Computed values

formula & symmetry & case & method & remark & result \\
\hline
Ti2Ir3Ni2Al3 & P4mm, tetragonal & - & DFT (PBEsol) & - & calculated band gap 0.00 eV \\
Sr2Pd4Si3 & I-4m2, tetragonal & - & PET-OMat-S (machine-learned potential) & - & cell volume per atom 20.3 Å³/atom \\
VRhCoNi & Pmmm, orthorhombic & - & DFT (r2SCAN) & doubtful & electronic DOS in a window of about ±0.2 eV centered on the Fermi energy 0.455 states/eV per atom; average Fermi velocity 3.560 10⁵ m/s; electron spin polarization in an energy window around EF -73.32 %; largest single-site spin moment (m_max) 1.414 μB \\
CsYMnCl6 & P-31m & - & BLYP & - & largest single-site spin moment (m_max) 4.521 μB \\
AsFBr2 & Cm & - & r2SCAN+D3(BJ) & - & cell volume per atom 28.6 Å³/atom \\
VTe2 & P63mc & +2.25% biaxial strain in the (0001) plane & rev-vdW-DF2 & - & a 3.663 Å; unit-cell parameter c 13.18 Å; mass density 6.638 g/cm³; mean nearest-neighbor separation 2.706 Å; shortest Te nearest-neighbour distance 2.705 Å; d_max from Te to its first coordination shell 2.710 Å \\
chalcopyrite CuBSe2 & I-42d, tetragonal & -1.5% isotropic strain within the (001) plane & SOGGA11 & - & 50th-percentile optical transition energy 4.376 eV; strain energy 3.159 meV/atom; average in-plane stress (tensile positive) -1.933 GPa \\
Cl & Cmce & at 3 GPa & DD-PBE0 & - & calculated band gap 4.84 eV \\
CdHgS2 & Pna21, orthorhombic & +0.75% isotropic strain within the (001) plane & r2SCAN+SOC & - & hole effective mass (harmonic mean over directions) 0.307 m0 \\
LiLaS2 & R-3m & - & hybrid DFT (HSE06) & - & calculated Eg (direct) 3.668 eV; hole effective mass (harmonic mean over directions) 1.039 m0 \\
In4Ga2Se5S & P3m1, trigonal & under an applied pressure of 2 GPa & vdW-DF & - & hole effective mass (harmonic mean over directions) 0.183 m0 \\
A15 Nb3Si & Pm-3n, cubic & -1.2% isotropic strain within the (111) plane & DFT-LDA & - & electronic DOS in a window of about ±0.2 eV centered on the Fermi energy 1.241 states/eV per atom; strain energy 4.622 meV/atom; average in-plane stress (tensile positive) -3.939 GPa \\
Mg2Y3 & P4/mmm & at 3 GPa & MEAM (force field) & - & cell volume per atom 26.3 Å³/atom \\
C18H12N2S2 & C2, monoclinic & - & HSEsol & - & conduction-band effective mass 2.63 m0 \\
CdP2 & Pna21, orthorhombic & under an applied pressure of 1 GPa & GLLB-SC & - & conduction-band effective mass 0.53 m0 \\
Cd2Zn2SSe3 & R3m & - & Stillinger-Weber (force field) & - & lowest q = 0 optical phonon frequency ν_opt (minus sign if imaginary) 53.00 cm^-1 \\